the elementary step SiH₂Cl₂* → SiH₂Cl* + Cl* on NbSi₂(101̄2) (Si termination) with CH₃O pre-adsorbed at 7.8 per nm² (1.53 nm² of surface per periodic cell) was studied in harmonic transition-state theory on RPBE//rev-vdW-DF2 (remark: the surface itself rearranges; the layer rearranges into a higher form than its reference, and a lower one may exist; only an estimate, as no saddle converged; further bonds break past the saddle), where its log10 of the backward rate constant in s⁻¹ (300 °C, per site at unit coverages) equals 3.7 and its log10 of the reaction probability per collision from the gas (300 °C, if the layer doesn't block it) equals -30.6.
the elementary step AlH(CH₃)₂* → Al(CH₃)₂* + H* on Al₃Ti(110) (Al termination) with CH₃CH(CH₃)O pre-adsorbed at 3.6 per nm² (1.4 nm² of surface per periodic cell) was studied in harmonic transition-state theory on RPBE//rev-vdW-DF2 (remark: the layer rearranges into a higher form than its reference, and a lower one may exist; an adsorbed state may be short-lived; the barrier may be too low, as DFT didn't follow the whole path), where its log10 of the backward rate constant in s⁻¹ (300 °C, per site at unit coverages) equals 0.7.
the reaction N2* → 2 N* on Al/Cu-terminated θ-CuAl2(101) was studied in harmonic transition-state theory on RPBE//rev-vdW-DF2 (remark: the surface itself rearranges), where its log10 of the backward rate constant in s⁻¹ (300 °C, per site at unit coverages) equals -10.8.
the decomposition of surface-bound HCOOH to surface-bound HCOO and H on Rh(211) with 5.6 coadsorbed Cl atoms per nm² (1.07 nm² of surface per periodic cell) was studied in harmonic transition-state theory on RPBE//rev-vdW-DF2, where its log10 of the backward rate constant in s⁻¹ (300 °C, per site at unit coverages) equals 9.4.